DFT results

r2SCAN+rVV10 gives the band of the bend of SiH bonded to three Si (2 modes per cell) at the reacting site after the step Ge2H6(g) → Ge2H5* + H* (at the two atoms of one dimer (bare Si and bare Si)) on otherwise H-terminated Si(001)-2×1 (2.4 nm² per periodic cell) (remark: the product may have lower forms) a harmonic wavenumber (intensity-weighted mean) of 621 cm-1 and a harmonic wavenumber with D in place of H of 462 cm-1.
PBEsol gives a single Pd adatom supported on a WSe2 monolayer sheet (remark: the same calculation in r2SCAN+rVV10 missed its lab check on metal adatoms) an adsorption energy from the free atom (negative if bound) of -2.389 eV.
r2SCAN+rVV10 gives the reaction Si-N + CH3OH → Si-OCH3 + H-N of one molecule with one Si-N bond in a-SiOCN (11 at.% H, Si40O40N18C10H14 supercell) (at one 1.78 Å bond picked as typical, with the attacked Si bonded to 1 O, 2 N and 1 C, and the leaving N to 3 Si at angles of 109° and 126° to the bond, before the molecule comes) (remark: the glass is a bond-switching model) a Bader charge of the attacked Si of 3.05 e and a Bader charge of the leaving N of -2.29 e.
HSE06 on r2SCAN geometries predicts that an O atom (bonded to 1 Ga and 2 Zn; 3.23 Å from the defect) at an O vacancy holding one H (charge +1; as H on metal; the missing O was bonded to 3 Ga; nearest metals Ga at 1.8 Å, Ga at 1.9 Å, Ga at 2.9 Å, Ga at 3.5 Å and Zn at 3.5 Å) in amorphous ternary oxide containing gallium and zinc in a mole ratio of 2 to 1 (remark: such values missed their lab check; a learned potential made the glass) has a quadrupole coupling C_Q of ¹⁷O of 5.29 MHz.
r2SCAN+rVV10 gives the etch step NF3(g) → F (on 1 Zn) + F (on 2 Zn) + NF (on 1 O), with the surface's Zn-O formed, and Zn-O parted (NF3 breaking its N-F bond) on adsorbate-free wurtzite-type ZnO(10-10) (A_cell = 1.34 nm²) (remark: charges from the smooth valence density) a Bader charge of the reacting Zn atom at the transition state of 1.29 e, a Bader charge of the reacting O atom at the transition state of -1.14 e, a Bader charge of the reacting N atom at the transition state of 0.85 e and a Bader charge of the reacting F atom at the transition state of -0.46 e.
rev-vdW-DF2 gives the reaction Cu(hfac)2* → Cu(CF3C(O)CC(CF3)O)(hfac)* + H* on Al-terminated θ-CuAl2(001) precovered with 10.9 H per nm² (1.83 nm² cell, hfac: hexafluoroacetylacetonate) (remark: this method missed its lab check on clean surfaces' barriers; the surface itself rearranges; the layer rearranges into a higher form than its reference, and a lower one may exist; it may split as it lands; the barrier may be too high, as the path starts above the reactants' lowest state; a lower path, on which other bonds change too, may exist; further bonds break past the saddle) an activation barrier from the adsorbed reactant of 3.61 eV.
r2SCAN gives a Ga atom (bonded to 4 O; 2.77 Å from the defect) at an O vacancy holding two H (charge +2; as one H on metal and a hydroxyl; the missing O was bonded to 2 Ga and 1 Zn; nearest metals Ga at 1.6 Å, Zn at 2.7 Å, Ga at 2.8 Å, Ga at 2.8 Å and Ga at 3.1 Å) in amorphous multicomponent oxide with In, Ga and Zn cations in a mole ratio of 1:2:1 (remark: not checked against measurements; a learned potential made the glass; without the cell's charged background, about 0.2 eV higher per unit of positive charge; with the core hole its sign may differ) an initial-state Ga 1s binding-energy shift (relative to its element's mean in the defect-free film) of 0.46 eV and an initial-state Ga 1s binding-energy shift (relative to the same atom without the defect) of 0.46 eV.
rev-vdW-DF2 predicts that 6-atom Cu cluster on the clean buckled-dimer Ge(100)-p(2×2) surface (lowest-energy structure found, unreacted with the surface) (remark: the same calculation in r2SCAN+rVV10 missed its lab check; an atom lies within the surface; includes a change of depth between the clusters; rests on an intact structure that is metastable against reacting with the surface) has an energy to split into adsorbed clusters of 4 and 2 atoms of 0.35 eV and an energy to split into adsorbed clusters of 3 and 3 atoms of 0.07 eV.
PBEsol on HSE06 geometries gives the Ga_Al–Si_Al pair in theta-Al2O3 (charge 0, spin 1/2, on the Al site with 4 O at a mean 1.77 Å and the Al site with 4 O at a mean 1.77 Å, about C1 symmetry, nucleus: O with 1 Ga at 1.90 Å and 3 Al at 1.91 to 1.94 Å, 3.37 Å from the atom with the most spin) (remark: this charge is never the stable one) an isotropic ¹⁷O hyperfine coupling a of -86.5 MHz, an axial ¹⁷O hyperfine coupling b (A∥ = a + 2b) of -8.25 MHz, a quadrupole coupling eQVzz/h of ¹⁷O of -1.87 MHz and a net spin on the atom (in its Voronoi cell) of 0.061 electrons.
r2SCAN+rVV10 predicts that the reaction O-H* + SiMe2Cl2 → O-SiMe2Cl* + HCl (first ligand exchange) on (101) surface of α-cristobalite SiO2 with 4.9 Q³ silanols per nm² (A_cell = 1.63 nm²) has a highest occupied level of the slab (before the step, relative to vacuum) of -8.31 eV, a lowest unoccupied level of the slab (before the step, relative to vacuum) of -1.60 eV and a change in the cell's outward dipole (at the transition state, from the surface before the step) of 0.18 e Å.
HSE06 ΔSCF predicts that a Si atom (bonded to 1 O at 1.61 Å, 2 N at 1.67 to 1.81 Å and 1 Br at 2.19 Å; bonded to the added Br; 0.7 Å into the amorphous Si3N4 from the interface) at a Si dangling bond (backed by two N and one O) with added Br (charge 0; 0.2 Å into the amorphous SiO2 from the interface) in a stack of SiO2/Si3N4 interface (remark: atoms' shifts narrowly missed their lab check; one small model of the interface; the frozen core made Si's shifts 12% too large in test molecules) has a core-level Si 2p binding-energy shift (relative to the same atom without the defect) of 0.61 eV.
r2SCAN predicts that rutile GeO2:Ti (P42/mnm) with Ti_Ge on 2.08% of Ge sites, 7.5×10²⁰ cm⁻³ (periodic neutral impurities, r2SCAN lattice of the undoped host, spin-orbit coupling neglected) (remark: not checked against measurements) has a band velocity relative to the undoped band's (corrected for the array's band folding, conduction band, at the level that one electron per dopant would reach) of 0.97, a spectral weight kept by the unfolded band (conduction band, at the level that one electron per dopant would reach) of 97 %, a share of the band on Ti (conduction band, at the level that one electron per dopant would reach) of 0.4 % and a share of the band on the replaced atom before doping (conduction band, at the level that one electron per dopant would reach) of 1.2 %.
r2SCAN+rVV10//rev-vdW-DF2 gives CH3CHI adsorbed on Ru(0001) precovered with 1.3 dmpd per nm² (1.59 nm² cell, dmpd: 2,4-dimethylpentadienyl) (remark: the same calculation in rev-vdW-DF2 missed its lab check on clean surfaces) a formation energy (against CH4(g), HI(g) and H2(g)) of 0.54 eV.
RPBE//rev-vdW-DF2 predicts that *CHCHCHCHCH + *O → *CHCHCCHCH + *OH on Ir(100) (remark: not checked against measurements) has a reaction energy (each species adsorbed separately) of -0.84 eV.
RPBE//rev-vdW-DF2 gives Ti(CH3)Cl3* on Si-terminated C54-TiSi2(111) with 8.8 preadsorbed CH3* per nm² (slab cell with a surface area of 1.36 nm²) (remark: the same calculation in rev-vdW-DF2 missed its lab check on clean surfaces; the surface itself rearranges; an adsorbed state may be short-lived; it may split as it lands; may include a further rebuilding of the surface) an adsorption energy (negative if bound) of 0.14 eV.
HSE06 predicts that substitutional nitrogen (N_O) with additional hydrogen near the a-HfO2/a-In2O3 heterointerface (at a depth of 2.3 Å in amorphous In2O3 from interface 1) (remark: one site in one model; a metastable level; the glass itself may hold the carrier; the passivant doesn't stay bonded at the defect; its depth differs with its charge; this method missed its lab check) has a transition level above valence band of amorphous In2O3 (+1/0) of 1.50 eV.
optB86b-vdW predicts that a parallel-aligned MgBr2 homobilayer with AbC/AbC registry (sites labeled bottom to top, uppercase for anions and lowercase for cations) (remark: not checked against measurements) has a valence band maximum relative to the vacuum above of -7.444 eV and a conduction band minimum relative to the vacuum above of -2.834 eV.
HSE06 predicts that the Al_Ge–Hf_Ge pair in α-quartz GeO2 (P3_121) (charge 0, spin 1/2, about C1 symmetry, nucleus: O with 1 Al at 1.81 Å and 1 Hf at 2.03 Å, with the most spin) (remark: HSE06, which gave the structure, may spread the hole too far) has an isotropic ¹⁷O hyperfine coupling a of -42.4 MHz, an axial ¹⁷O hyperfine coupling b (A∥ = a + 2b) of -105 MHz, a quadrupole coupling eQVzz/h of ¹⁷O of -12.3 MHz, a field-gradient asymmetry η of 0.23, a net spin on the atom (in its Voronoi cell) of 0.703 electrons and a net s spin on the atom (in its PAW sphere) of 0.010 electrons.
PBEsol gives the band of the Si-O stretch of OH bonded to Si (3 modes per cell) at the reacting site after the step O-H* + Hf(NMe2)4 → O-Hf(NMe2)3* + HNMe2 on β-Si3N4(0001) with 6.0 OH and 6.0 NH per nm² (1.5 nm² cell) (remark: such values missed their lab check in r2SCAN+rVV10; the product may have lower forms) a harmonic wavenumber (intensity-weighted mean) of 902 cm-1.
PBE0-D3(BJ) on r2SCAN+rVV10 geometries predicts that one He atom in amorphous MgSiO3 (at one cell's lowest site, centred 2.76 Å from the nearest atom of the undisturbed glass, closest contact He to O 2.77 Å) (remark: not checked against measurements; a learned potential made the glass) has a solution energy (from the free gas, negative if bound) of -0.04 eV.
r2SCAN gives W_Al at the CSL interface between NiAl(110) and bcc Ta(110) (A = 0.70 nm² per solute, coincidence lattice of 2:3 surface meshes, azimuthal rotation 0°, Ta strained by 0.1% and 0.1%) (remark: not checked against measurements; an idealized interface, with no sites tried inside the Ta) a segregation energy from a substitutional site in bulk NiAl (negative if bound) (most stable site) of -0.50 eV.
HISS + transition-state theory with a kT/h prefactor gives an intact Si–O bond near the interface between Al2O3 and Si(001) (0.0 Å into the Si from interface 1, the upper (001) face of Si against Al2O3, total charge 0, reaction: Si-O + HF → Si-F + H-O) (remark: one path at one site in one model; not checked against measurements) a log10 of the zero-point-corrected forward rate per second (at 125 °C) of -18.6, a log10 of the zero-point-corrected forward rate per second (at 400 °C) of -5.5, a log10 of the zero-point-corrected reverse rate per second (at 125 °C) of 0.1 and a log10 of the zero-point-corrected reverse rate per second (at 400 °C) of 5.5.
LAK on r2SCAN geometries gives a Zn atom (bonded to 5 O; 2.65 Å from the defect) at an O vacancy holding two H (charge +2; as one H on metal and a hydroxyl; the missing O was bonded to 4 Zn; nearest metals Zn at 1.9 Å, Zn at 1.9 Å, Zn at 2.0 Å, Zn at 2.0 Å and Ga at 3.6 Å) in amorphous multicomponent oxide with In, Ga and Zn cations in a mole ratio of 5:1:6 (remark: such values missed their lab check; a learned potential made the glass) a quadrupole coupling C_Q of ⁶⁷Zn of 15.4 MHz.
r2SCAN+rVV10 gives one Sr atom on suspended single-layer 1T-HfS2 with a closest-spaced pair of V_S, one per face (remark: not checked against measurements; assumes that the spin changes freely) a barrier to pass through the sheet from where it lands of 2.11 eV.